First-principles data

1. α-Al2O3 [R-3c], La on Al's site next to a vacancy of O, charge -1, spin 1/2, about C1 symmetry, nucleus: Al with 5 O at 1.82 to 2.06 Å, 2.76 Å from the atom with the most spin: PBEsol on HSE06 geometries quadrupole coupling constant C_Q(²⁷Al) -10.3 MHz, site spin magnetisation (Voronoi-cell integration) 0.273 electrons
2. wurtzite AlN, scandium–magnesium defect pair (Sc_Al–Mg_Al), charge 0, spin 1/2, about Cs symmetry, nucleus: Al with 4 N at 1.87 to 1.91 Å, 1.91 Å from the atom with the most spin, mean of 2 alike: r2SCAN on HSE06 geometries quadrupole coupling constant C_Q(²⁷Al) 5.00 MHz, site spin magnetisation (Voronoi-cell integration) -0.004 electrons
3. m-HfO2, copper–aluminum defect pair (Cu_i–Al_Hf), charge +3, spin 1/2, about C1 symmetry, nucleus: Al with 6 O at 1.85 to 2.18 Å and 1 Cu at 2.53 Å, part of the defect, 2.96 Å from the atom with the most spin: PBEsol on HSE06 geometries quadrupole coupling constant C_Q(²⁷Al) 5.22 MHz, site spin magnetisation (Voronoi-cell integration) -0.002 electrons
4. h-BN, substitutional aluminum impurity at the boron site (Al_B), at the measured lattice, charge -1, spin 1/2, about Cs symmetry, nucleus: Al with 3 N at 1.78 to 1.79 Å, part of the defect, 2.42 Å from the atom with the most spin: r2SCAN on HSE06 geometries (remark: this charge is never the stable one) quadrupole coupling constant C_Q(²⁷Al) 9.23 MHz, site spin magnetisation (Voronoi-cell integration) 0.239 electrons
5. 4H-SiC, scandium–aluminum defect pair (Sc_Si–Al_Si), 4H polytype, charge -1, spin 1/2, on the hexagonal site of Si and the quasi-cubic site of Si, about Cs symmetry, nucleus: Al with 4 C at 1.95 to 1.99 Å, part of the defect, 1.99 Å from the atom with the most spin: DD-PBE0 on HSE06 geometries quadrupole coupling constant C_Q(²⁷Al) 5.99 MHz, site spin magnetisation (Voronoi-cell integration) 0.008 electrons
6. ordered Hf0.5Zr0.5O2 [Pc, monoclinic], titanium–aluminum defect pair (Ti_Hf–Al_Hf), polar orthorhombic phase, Hf and Zr in alternate (001) planes, charge 0, spin 1/2, about C1 symmetry, nucleus: Al with 6 O at 1.87 to 2.02 Å, part of the defect, 1.87 Å from the atom with the most spin: r2SCAN on HSE06 geometries (remark: a lower, rearranged state exists) quadrupole coupling constant C_Q(²⁷Al) -5.14 MHz, site spin magnetisation (Voronoi-cell integration) -0.009 electrons